{"formula": "Mg2YPd5", "sg": "I4/mmm", "case": "neutral Pd monovacancy (next to 4 Mg, 6 Pd and 2 Y), 32-site supercell, all Δμ = 0 relative to the elemental phases", "xc": "DFT (r2SCAN)", "formation energy [eV]": 1.7}
{"formula": "Fe2Pt3Ni3", "sg": "Pmmm", "case": "neutral Ni-on-Fe antisite defect, 32 atoms/cell", "xc": "DFT (PBEsol)", "density of states within about 0.4 eV of the Fermi energy [states/eV per atom]": 1.012, "spin polarization P close to the Fermi level [%]": -40.93, "total spin magnetic moment of the cell [Bohr magnetons]": 34.49, "maximum site-projected spin moment [Bohr magnetons]": 3.096}
{"formula": "Au5Ag2", "sg": "P-1", "case": "neutral Au vacancy (next to 3 Ag and 9 Au), 28-atom cell, Ag-rich", "xc": "DFT (PBEsol)", "formation energy [eV]": 0.8}
{"formula": "CaAsSe3", "sg": "P1", "case": "As-site S (site 1 of 2), 1 in every 6 substituted", "xc": "DFT (r2SCAN)", "remark": "doubtful: it includes the strain energy of another functional's geometry", "ΔE_sub [eV]": 1.2}
{"formula": "La5Ga4Al (101) surface", "sg": "P4/mmm", "case": "7.3 Å thick film", "xc": "DFT (r2SCAN)", "density of states within about 0.2 eV of the Fermi energy [states/eV per atom]": 0.778}
{"formula": "Ir5Ge7", "sg": "I4mm", "case": "Ir-site Fe (5-fold site), 1 in every 15 substituted", "xc": "r2SCAN+rVV10", "ΔE_sub [eV]": 1.3}
{"formula": "IrCoNi2Al4", "sg": "R-3m", "case": "neutral Co-on-Ni antisite defect, 32 atoms/cell", "xc": "r2SCAN+rVV10", "density of states within about 0.4 eV of the Fermi energy [states/eV per atom]": 0.303, "spin polarization P close to the Fermi level [%]": -4.52, "total spin magnetic moment of the cell [Bohr magnetons]": 8.104, "maximum site-projected spin moment [Bohr magnetons]": 1.266}
{"formula": "Cs2PdBi2", "sg": "Cmcm", "case": "(010) surface, 15.1 Å film", "xc": "DFT (r2SCAN)", "VBM depth below vacuum [eV]": 2.4}
{"formula": "BiAlTe3 (010) surface", "sg": "P2_1/m", "case": "12.4 Å thick film", "xc": "DFT (r2SCAN)", "VBM depth below vacuum [eV]": 5.4}
{"formula": "CuCrGeS4", "sg": "C2/m", "xc": "hybrid DFT (HSE06)", "calculated max. energy gap near E_F [eV]": 0.753, "calculated gap between the highest occupied and lowest unoccupied levels [eV]": 0.753, "maximum site-projected spin moment [Bohr magnetons]": 2.873}
{"formula": "CdSe", "sg": "R3m", "case": "neutral Cd monovacancy (site 3 of 3), 24-atom cell, Se-rich growth conditions", "xc": "DFT-LDA", "remark": "doubtful: it includes the strain energy of another functional's geometry", "formation energy [eV]": 2.5}
{"formula": "BeZn3S4", "sg": "P-43m", "case": "neutral Cu interstitial, 32-atom cell", "xc": "hybrid DFT (HSE06)", "calculated max. energy gap near E_F [eV]": 3.582, "calculated gap between the highest occupied and lowest unoccupied levels [eV]": 0.000}
{"formula": "Ta3NbMo2", "sg": "P4/mmm", "xc": "DFT (PBEsol)", "enthalpy of formation [eV atom⁻¹]": -0.1}
{"formula": "CrCo5Al4", "sg": "P4/mmm", "xc": "hybrid DFT (HSE06)", "calculated bandgap [eV]": 0.0}
{"formula": "ZrWMo2S8", "sg": "P3m1", "case": "Zr-site Bi, 1 in every 4 substituted", "xc": "DFT-LDA", "remark": "doubtful: it includes the strain energy of another functional's geometry", "ΔE_sub [eV]": 5.2}
{"formula": "Nb3N (100) surface", "sg": "Pnma", "case": "5.5 Å thick film", "xc": "hybrid DFT (HSE06)", "remark": "doubtful: it includes the strain energy of another functional's geometry", "γ_surf [J m⁻²]": 2.4}